Simulation summary

r2SCAN meta-GGA gives YIn [Pm-3m] (on the lattice of YAg) a DOS within ~0.2 eV of E$_{F}$ of 0.366 states/eV per atom, an average Fermi velocity of 4.181 10⁵ m/s, a Drude plasma energy ħω_p averaged over directions of 3.281 eV and a ρ$_{0λ}$ averaged over transport directions of 29.32 10⁻¹⁶ Ω m².
r2SCAN meta-GGA gives Mg4RhPd2Au [R-3m] (+2% uniaxial strain along [0001]) a V/N of 16.0 Å³ per atom.
DFT (PBEsol) predicts that In$_{3}$PAsSb [Imm2, orthorhombic] has a VRH shear modulus G of 25.04 GPa, an E$_{Hill}$ of 65.01 GPa, a Poisson's ratio (Voigt–Reuss–Hill average) of 0.298, a Vickers hardness H$_{V}$ from an empirical formula of 3.782 GPa, a longitudinal sound velocity v$_{l}$ (polycrystalline) of 4.008 km/s and an isotropic aggregate V$_{S}$ of 2.150 km/s.
r2SCAN+D3(BJ)-ATM gives B$_{8}$P$_{3}$As$_{4}$Sb [Pm, monoclinic] (remark: doubtful) an average high-frequency dielectric constant of 9.402 and a direction-averaged n(0) of 3.066.
HISS predicts that Fe6AlGe [P4/mmm] (remark: doubtful: it relaxed to a cell whose proportions differ from the given one's by over 8%) has a net magnetic moment μ of 2.24 μB per atom.
r2SCAN+rVV10 gives AlCo$_{2}$Mn [Fm-3m, cubic] ((001) plane strained biaxially by -0.8%) a V/N of 11.2 Å³ per atom.
HSE06 hybrid DFT gives CoIr$_{4}$ [I4/m, tetragonal] a calculated band gap of 0.00 eV.
DFT (PBEsol) gives AlPt$_{2}$Mg [I4/mmm, tetragonal] (cell parameters taken from MgPt$_{2}$In) a DOS within ~0.2 eV of E$_{F}$ of 0.234 states/eV per atom and an average Fermi velocity of 10.51 10⁵ m/s.
rSCAN gives NiNbBaAs$_{2}$ [I-4m2, tetragonal] a calculated band gap of 0.00 eV.
HSE06 hybrid DFT predicts that ordered K$_{2}$Si$_{0.5}$Ge$_{0.5}$Sb$_{2}$ [I222, orthorhombic] has a density ρ of 3.337 g/cm^3, a mean nearest-neighbour distance of 3.004 Å, a unit-cell parameter a of 7.087 Å, a cell length b of 7.368 Å, a lattice parameter c of 14.18 Å and an average of the 2 shortest interatomic distances from the Sb site of 2.634 Å.
optB88-vdW predicts that Cd$_{2}$Cs$_{2}$SSe$_{2}$ [C2/m, monoclinic] has a V/N of 33.7 Å³ per atom.
HSE06 hybrid DFT gives TaTi$_{3}$N$_{2}$ [Imm2, orthorhombic] (remark: doubtful: it includes the strain energy of another functional's geometry) a ΔE$_{f}$ of -1.27 eV/atom.
DFT (PBEsol) predicts that ordered AgGa$_{0.5}$Al$_{0.5}$S$_{2}$ [I-4, tetragonal] (remark: without LO-TO splitting) has a top zone-centre optical mode of 426 cm-1.
r2SCAN meta-GGA predicts that LuF$_{3}$ [P-3m1, trigonal] (remark: doubtful: two programs disagree under PBEsol) has a frequency of the highest optical mode at Γ in the computed cell of 452.0 cm-1.
rVV10 gives ordered PtSe$_{1.5}$Te$_{0.5}$ [P3m1, trigonal] a wavenumber of the lowest-lying optical phonon at the Brillouin zone centre (negative if imaginary) of 33.45 cm-1.
BEEF-vdW gives BiCa$_{4}$S$_{2}$Br [I4/mmm, tetragonal] a Debye temperature from elastic constants of 285.1 K.